Calculated properties

When the (10-11) surface of HfZr4Se10 (space group R-3m) (8.5 Å film) is calculated with r2SCAN+SOC, the electron affinity is 5.51 eV. When a (112̄0)-oriented surface of SnGe₂SeTe₂ (space group P3m1) (film thickness 6.3 Å) is calculated with DFT-PBE, the electron affinity is 4.21 eV. Experiment gives TiO2 (anatase, I41/amd) an electron affinity of 3.9 eV. We ran r2SCAN+rVV10 on the (110) surface of anatase TiO2 (space group I41/amd) (6.6 Å film) and found that its electron affinity is 4.12 eV. Measurements on SnO2 (P42/mnm) find an electron affinity of 4.5 eV. We ran DFT-r2SCAN on the (0001) surface of SnO2 (space group P3121) (6.3 Å film) and found that its electron affinity is 6.31 eV. Measurements on ZnS (cubic, F-43m) find an electron affinity of 3.9 eV (298 K). When a (101̄0)-oriented surface of wurtzite zinc sulfide (space group P6₃mc) (film thickness 13.3 Å) is calculated with PBE+D3, the electron affinity is 3.88 eV. We ran DFT-r2SCAN on a (100)-oriented surface of vanadium dioxide(B) (film thickness 5.7 Å) and found that its electron affinity is 5.19 eV. When a sheet of Si2CO2 (space group I-4m2) (2 layers) is calculated with DFT (LDA), the electron affinity is 4.92 eV. We ran DFT (LDA) on a sheet of In₆TeSSe₄ (space group Cm) (1L) (remark: doubtful) and found that its electron affinity is 4.53 eV.